DFT results

crystal & space group & system & functional & remark & result \\
\hline
aluminum niobium oxide Al₃NbO₇ & No. 62 & - & r2SCAN & doubtful & electron effective mass m* 2.81 mₑ \\
Ta2WN3 & P-6 & - & TPSS & - & volume 11.4 Å^3/atom \\
barium aluminum zirconium oxide BaAl₂ZrO₆ & No. 123 & at 10 gigapascals & r2SCAN & - & volumetric change -4.278 % \\
Mg-Zr-Ni compound MgZrNi & No. 189 & - & PBEsol & - & ΔHf -0.19 eV atom⁻¹ \\
yttrium hafnium titanium oxide Y₄Hf₃Ti₃O₁₈ & No. 8 & - & PBEsol & doubtful & reciprocal of the direction-averaged inverse hole effective mass 1.382 mₑ \\
Ti-Nb-Al compound Ti₃NbAl₂ & No. 123 & - & LDA & - & volume 15.7 Å^3/atom \\
NaAuH2S2 & Pm & - & SCAN & - & calculated minimum direct energy gap 1.342 eV \\
Ga8Te3Se & Amm2 & - & MACE-MPA-0 (machine-learned potential) & - & volume 24.1 Å^3/atom \\
Pt-Pd-Tl compound PtPd₂Tl & No. 123 & +1.6% (001) biaxial strain & MS-B86bl & - & electronic density of states near the Fermi level (within about 0.2 eV) 0.804 states/eV per atom; mean carrier speed at the Fermi energy 3.412 10⁵ m/s \\
Er-Ni-Ga compound ErNiGa₅ & No. 123 & - & PBEsol & - & magnetic moment 0.33 μB per atom \\
barium scandium sulfide Ba₂Sc₂S₅ & No. 46 & - & B3LYP & - & calculated minimum direct energy gap 2.914 eV \\
strontium lead hafnium oxide SrPbHf₂O₆ & No. 51 & Pmma site ordering, fraction of unlike pairs = 33% & MACE-MPA-0 (machine-learned potential) & - & energy relative to the Imm2 ordering 0.883 meV atom⁻¹ \\
CoNi2Ga & P4/mmm & - & PBEsol & - & cell parameter a 3.513 Å; cell parameter along the c axis 3.570 Å; ρ 9.271 g/cm³; ⟨dNN⟩ 2.484 Å \\
Na2HfTaO6 & P4/mmm & - & MACE-MPA-0 (machine-learned potential) & - & lowest optical-branch frequency at the BZ center (negative for an imaginary mode) -93.97 1/cm \\
Ca₂CoPO₆ & No. 225 & - & MACE-MPA-0 (machine-learned potential) & - & lowest optical-branch frequency at the BZ center (negative for an imaginary mode) -163.5 1/cm \\
calcium cobalt antimonide CaCoSb₂ & No. 129 & - & r2SCAN & doubtful & volume 23.4 Å^3/atom \\